Simulation summary

## α-cristobalite SiO$_{2}$(101) surface with 4.9 single silanol groups/nm², reaction Mg-O-H* + SiCl4 → Mg-O-SiCl3* + HCl (next cycle's ligand exchange; following O-H* + MgCp2 → O-Mg(C5H5)* + CpH and then O-Mg(C5H5)* + H2O → O-Mg(OH)* + CpH; the grafted Mg is bonded to two O and one OH of the surface), 1.63 nm² supercell
HSE06-D3(BJ)//r2SCAN+rVV10 with a ωB97M-V cluster correction results
remark: not checked against measurements; the starting surface has a lower form
reactant adsorption energy (negative if bound): -1.57 eV
overall reaction energy ΔE (isolated reactants → isolated products): -0.81 eV
reaction energy ΔE$_{r}$ before product desorption, referenced to the separated reactants: -1.21 eV
desorption energy of the gas-phase product: 0.40 eV